the reaction of TiI4 with HCOOH to form Ti(HCOO)I3 and HI in the gas phase was studied in r²SCAN-D4//ωB97X-D3(BJ) (remark: the same calculation in ωB97M-V missed its lab check on activation energies), where its activation enthalpy at 298 K relative to the separated reactants on the singlet surface equals 21.4 kJ mol⁻¹.
Within PW6B95-D3(BJ)//ωB97X-D3(BJ), the gas-phase reaction Hf(MeCp)2(CH3)2 + cyclo[NHSiH2NHSiH2] → Hf(cyclo[NSiH2NHSiH2])(MeCp)(CH3)2 + MeCpH (second reactant: a molecular model of a silazane ring of two Si; surface modeled: silicon nitride; MeCpH: 1-methylcyclopentadiene) (remark: not checked against measurements; a structure keeps a stray imaginary mode) is found to have an activation enthalpy at 298 K relative to the separated reactants on the singlet surface of 121.4 kJ mol⁻¹.
the gas-phase reaction Sc(NHMe)3 → ScH(NHMe)2 + HN=CH2 was studied in ωB97M-V//PBE0-D3(BJ) (remark: not checked against measurements; the saddle lies below the separated products), where its HTS − H_reactants at 298 K, single step equals 127.0 kJ mol⁻¹, its activation Gibbs energy ΔG‡ at 298 K and 1 bar for a single step equals 128 kJ mol⁻¹, its activation Gibbs energy ΔG‡ at 500 K and 1 bar for a single step equals 129 kJ mol⁻¹ and its activation Gibbs energy ΔG‡ at 700 K and 1 bar for a single step equals 130 kJ mol⁻¹.
the gas-phase reaction BiH2(NiPr2) → BiH3 + iPrN=CMe2 was studied in PBE0-D3(BJ) (remark: not checked against measurements), where its HTS − H_reactants at 298 K, single step equals 222.7 kJ mol⁻¹ and its ΔS^‡ for one step at 298 K, 1 bar equals 0 J/(mol K).
Within CCSD(T)//PBE0-D3(BJ), the gas-phase reaction Pt(acac)2 + H2 → PtH(acac) + Hacac (acac: acetylacetonato) (remark: not checked against measurements; the saddle lies below the separated products; oxidative addition wasn't searched) is found to have an enthalpy of activation at 298 K (one step, relative to separated reactants) of 146.3 kJ mol⁻¹.
Within PBE0-D3(BJ), the gas-phase reaction SiH3(NEt2) + HF → SiH2F(NEt2) + H2 (remark: not checked against measurements; the barrier from the reactants' complex may be much higher) is found to have an enthalpy of activation at 298 K (one step, relative to separated reactants) of 89.2 kJ mol⁻¹ and a ΔS^‡ of the elementary step at 298 K and 1 bar, vs. separated reactants of -155 J/(mol K).
the gas-phase reaction Cu(OiPr) → CuH + Me2CO was studied in ωB97M-V//PBE0-D3(BJ) (remark: not checked against measurements), where its HTS − H_reactants at 298 K, single step equals 95.4 kJ mol⁻¹, its activation Gibbs energy ΔG‡ at 298 K and 1 bar for a single step equals 97 kJ mol⁻¹, its activation Gibbs energy ΔG‡ at 500 K and 1 bar for a single step equals 98 kJ mol⁻¹ and its activation Gibbs energy ΔG‡ at 700 K and 1 bar for a single step equals 98 kJ mol⁻¹.
Within PBE0-D3(BJ), the gas-phase reaction Ge(NEt2)2 → GeH(NEt2) + EtN=CHMe (remark: not checked against measurements) is found to have a HTS − H_reactants at 298 K, single step of 127.8 kJ mol⁻¹ and a ΔS^‡ for one step at 298 K, 1 bar of 1 J/(mol K).